First-principles data

According to PET-OMAD-S (machine-learned potential), As₄GaIn₄N (space group I-4m2) has an elastic tensor component C44 of 35.59 GPa.